DFT results

compound & symmetry & system & theory & remark & net unpaired spin inside the atomic Voronoi polyhedron [electrons] \\
\hline
monoclinic HfO2 & P21/c, monoclinic & N–Sn complex (N_O–Sn_Hf), charge 0, spin 1/2, on the O site with 3 Hf at a mean 2.08 Å, about C1 symmetry, nucleus: Hf with 6 O at 2.04 to 2.25 Å and 1 N at 2.19 Å, 2.19 Å from the atom with the most spin & PBEsol on HSE06 geometries & this charge is never the stable one & -0.007 \\